Calculated properties

Compound; System; Method; Remark; Arsenic-75 quadrupolar coupling constant CQ [MHz]
gallium arsenide; Na replacing Ga, charge -1, spin 1/2, about C3v symmetry, nucleus: As with 3 Ga at 2.44 Å and 1 Na at 2.68 Å, with the most spin; r2SCAN on HSE06 geometries; rough, as it's sensitive to the k-mesh; 42.4